- Cu3AgBr2Cl6 (space group Cm): r²SCAN+D3(BJ) (remark: doubtful) energy of mixing from Ag2BrCl3 and Cu2BrCl3 in the Pm structure -3.117 meV/atom